First-principles data

AmCl3 (space group P63/m, no. 176) by PBEsol → formation energy -2.07 eV per atom [experimental value: formation enthalpy -249.2 kcal/mol, or -2.702 eV/atom (298 K)]
ZnCoS2 (space group P-4m2, no. 115) by r²SCAN+rVV10 → formation energy -0.54 eV per atom
Cd2PbSe2Te (space group P3m1) by SCAN → formation energy -0.49 eV per atom
Sn2H2Cl4 (space group P21/c, no. 14) by HSE06 (remark: doubtful: it includes the strain energy of another functional's geometry) → formation energy -0.56 eV per atom
Ta3Pt3Cu4 (space group P3m1, no. 156) by PBEsol → formation energy 0.01 eV per atom
BiAs2Te3 (space group P-3m1, no. 164) by HSE06+D3(BJ) (remark: doubtful: it includes the strain energy of another functional's geometry) → formation energy -0.02 eV per atom
K2CuAgHf2Te6 (space group Amm2, no. 38) by r²SCAN → formation energy -0.89 eV per atom
Y5Zr3N8 (space group R-3m, no. 166) by PET-MAD-S 1.6 (machine-learned potential) → formation energy -1.99 eV per atom